DFT results

1. Tl4UO5 [I4/m]: r²SCAN shifted to the HSE06 gap computed onset energy in excess of the band gap Eg 0.46 eV, direct absorption onset at α = 10 μm⁻¹ 3.83 eV, α_dir(589 nm) 0.00 per μm, ideal solar cell efficiency η (thickness L = 0.5 μm, direct absorption) 4.1 %
2. Zn2SnSiN4 [Pmn21]: r²SCAN shifted to the HSE06 gap computed onset energy in excess of the band gap Eg 0.16 eV, direct absorption onset at α = 10 μm⁻¹ 4.10 eV, α_dir(589 nm) 0.00 per μm, ideal solar cell efficiency η (thickness L = 0.5 μm, direct absorption) 8.0 %
3. Cs2La2ZrSe6 [C2/m]: r²SCAN+rVV10 shifted to the HSE06 gap computed onset energy in excess of the band gap Eg 0.42 eV, direct absorption onset at α = 10 μm⁻¹ 3.08 eV, α_dir(589 nm) 0.00 per μm, ideal solar cell efficiency η (thickness L = 0.5 μm, direct absorption) 4.6 %
4. NaAuBr4·2H2O [Pnma]: r²SCAN+rVV10 shifted to the HSE06 gap computed onset energy in excess of the band gap Eg 0.31 eV, direct absorption onset at α = 10 μm⁻¹ 2.47 eV, α_dir(589 nm) 0.15 per μm, ideal solar cell efficiency η (thickness L = 0.5 μm, direct absorption) 16.3 %
5. CuI [P3m1]: r²SCAN shifted to the HSE06 gap + SOC computed onset energy in excess of the band gap Eg 0.23 eV, direct absorption onset at α = 10 μm⁻¹ 3.89 eV, α_dir(589 nm) 0.00 per μm, ideal solar cell efficiency η (thickness L = 0.5 μm, direct absorption) 5.7 %
6. Rb2SmHoTe4 [P2/m]: r²SCAN+rVV10 shifted to the HSE06 gap (remark: 4f levels left out) computed onset energy in excess of the band gap Eg 0.84 eV, direct absorption onset at α = 10 μm⁻¹ 2.85 eV, α_dir(589 nm) 0.060 per μm, ideal solar cell efficiency η (thickness L = 0.5 μm, direct absorption) 7.4 %
7. PtSeS [P3m1]: r²SCAN+rVV10 shifted to the HSE06 gap computed onset energy in excess of the band gap Eg 0.62 eV, direct absorption onset at α = 10 μm⁻¹ 1.66 eV, α_dir(589 nm) 56 per μm, ideal solar cell efficiency η (thickness L = 0.5 μm, direct absorption) 10.4 %
8. TlCoMnCl6 [P1]: r²SCAN+U+rVV10 shifted to the HSE06 gap computed onset energy in excess of the band gap Eg 0.13 eV, direct absorption onset at α = 10 μm⁻¹ 1.38 eV, α_dir(589 nm) 7.8 per μm, ideal solar cell efficiency η (thickness L = 0.5 μm, direct absorption) 28.3 %
9. Sr3Si8P14 [P21/c]: r²SCAN shifted to the HSE06 gap computed onset energy in excess of the band gap Eg 0.57 eV, direct absorption onset at α = 10 μm⁻¹ 2.55 eV, α_dir(589 nm) 0.69 per μm, ideal solar cell efficiency η (thickness L = 0.5 μm, direct absorption) 14.1 %
10. Ag7NbS6 [Pc]: r²SCAN shifted to the HSE06 gap computed onset energy in excess of the band gap Eg 0.39 eV, direct absorption onset at α = 10 μm⁻¹ 2.51 eV, α_dir(589 nm) 0.78 per μm, ideal solar cell efficiency η (thickness L = 0.5 μm, direct absorption) 18.8 %
11. UWO5 [P2221]: r²SCAN+U shifted to the HSE06 gap computed onset energy in excess of the band gap Eg 0.10 eV, direct absorption onset at α = 10 μm⁻¹ 1.69 eV, α_dir(589 nm) 9.6 per μm, ideal solar cell efficiency η (thickness L = 0.5 μm, direct absorption) 29.3 %
12. Sr4SnI4 [C2/m]: r²SCAN+rVV10 shifted to the HSE06 gap computed onset energy in excess of the band gap Eg 0.12 eV, direct absorption onset at α = 10 μm⁻¹ 1.95 eV, α_dir(589 nm) 18 per μm, ideal solar cell efficiency η (thickness L = 0.5 μm, direct absorption) 19.6 %
13. K4Dy3PuS8 [R-3m]: r²SCAN+rVV10 shifted to the HSE06 gap (remark: 4f levels left out) computed onset energy in excess of the band gap Eg 0.30 eV, direct absorption onset at α = 10 μm⁻¹ 4.27 eV, α_dir(589 nm) 0.00 per μm, ideal solar cell efficiency η (thickness L = 0.5 μm, direct absorption) 9.0 %
14. KYPo2 [R-3m]: r²SCAN+rVV10 shifted to the HSE06 gap computed onset energy in excess of the band gap Eg 0.80 eV, direct absorption onset at α = 10 μm⁻¹ 2.59 eV, α_dir(589 nm) 0.00 per μm, ideal solar cell efficiency η (thickness L = 0.5 μm, direct absorption) 7.9 %
15. Fe2V3P6O24Te [P1]: r²SCAN+U shifted to the HSE06 gap computed onset energy in excess of the band gap Eg 0.00 eV, direct absorption onset at α = 10 μm⁻¹ 1.81 eV, α_dir(589 nm) 0.47 per μm, ideal solar cell efficiency η (thickness L = 0.5 μm, direct absorption) 15.9 %
16. SrAg2SnSe3S [P1]: r²SCAN+rVV10 shifted to the HSE06 gap computed onset energy in excess of the band gap Eg 1.20 eV, direct absorption onset at α = 10 μm⁻¹ 2.61 eV, α_dir(589 nm) 1.8 per μm, ideal solar cell efficiency η (thickness L = 0.5 μm, direct absorption) 8.0 %
17. Cs3Ac3PaS8 [R-3m]: r²SCAN+rVV10 shifted to the HSE06 gap computed onset energy in excess of the band gap Eg 0.65 eV, direct absorption onset at α = 10 μm⁻¹ 4.75 eV, α_dir(589 nm) 0.23 per μm, ideal solar cell efficiency η (thickness L = 0.5 μm, direct absorption) 9.3 %
18. Cu2MnSnSe3S [Cm]: r²SCAN shifted to the HSE06 gap computed onset energy in excess of the band gap Eg 0.03 eV, direct absorption onset at α = 10 μm⁻¹ 1.77 eV, α_dir(589 nm) 19 per μm, ideal solar cell efficiency η (thickness L = 0.5 μm, direct absorption) 30.3 %
19. Cu3TeS3F [R3m]: r²SCAN shifted to the HSE06 gap computed onset energy in excess of the band gap Eg 0.48 eV, direct absorption onset at α = 10 μm⁻¹ 2.04 eV, α_dir(589 nm) 12 per μm, ideal solar cell efficiency η (thickness L = 0.5 μm, direct absorption) 18.0 %
20. TaIBr3 [Immm]: r²SCAN+rVV10 shifted to the HSE06 gap computed onset energy in excess of the band gap Eg 0.07 eV, direct absorption onset at α = 10 μm⁻¹ 2.60 eV, α_dir(589 nm) 0.36 per μm, ideal solar cell efficiency η (thickness L = 0.5 μm, direct absorption) 18.1 %
21. Li2CePN [I4/mcm]: r²SCAN shifted to the HSE06 gap computed onset energy in excess of the band gap Eg 0.31 eV, direct absorption onset at α = 10 μm⁻¹ 1.71 eV, α_dir(589 nm) 16 per μm, ideal solar cell efficiency η (thickness L = 0.5 μm, direct absorption) 19.8 %
22. RbErZnTe3 [Cmcm]: r²SCAN+rVV10 shifted to the HSE06 gap (remark: 4f levels left out) computed onset energy in excess of the band gap Eg 0.22 eV, direct absorption onset at α = 10 μm⁻¹ 2.91 eV, α_dir(589 nm) 0.00 per μm, ideal solar cell efficiency η (thickness L = 0.5 μm, direct absorption) 14.1 %
23. Ra2MnAs2 [Ibam]: r²SCAN+rVV10 shifted to the HSE06 gap computed onset energy in excess of the band gap Eg 0.22 eV, direct absorption onset at α = 10 μm⁻¹ 1.97 eV, α_dir(589 nm) 19 per μm, ideal solar cell efficiency η (thickness L = 0.5 μm, direct absorption) 27.6 %
24. NaGa2PaBr8 [P2/m]: r²SCAN+rVV10 shifted to the HSE06 gap computed onset energy in excess of the band gap Eg 0.23 eV, direct absorption onset at α = 10 μm⁻¹ 2.08 eV, α_dir(589 nm) 11 per μm, ideal solar cell efficiency η (thickness L = 0.5 μm, direct absorption) 23.9 %